Calculated properties

Sc2AlInN4 in Pmm2 by r²SCAN+rVV10 (remark: doubtful: it includes the strain energy of another functional's geometry) -> enthalpy of mixing ΔH_mix from the Pmmn end members ScInN2 and ScAlN2 70.73 meV atom⁻¹